We ran r²SCAN on PtAlO2 in R-3m, #166 and found that its volume is 10.4 Å³/atom.
We ran derived from AMSET without the carriers' screening of phonons (r2SCAN's bands fitted to HSE06's, with spin-orbit coupling), and from the phonons' Boltzmann equation (r2SCAN+rVV10) on TlSe-type TlInS2 in I4/mcm (temperature: 600, bands: hse06, carriers: holes, doping: 19) and found that its peak figure of merit with holes at 600 K for the lattice scaled from 300 K is 0.28.
When Na3SnBi2 in Imma, #74 is calculated with r2SCAN+rVV10, the volume is 27.5 Å³/atom.
We ran r²SCAN on CrMnSi4 in P6222, #180 and found that its net moment is 0.00 μB/atom.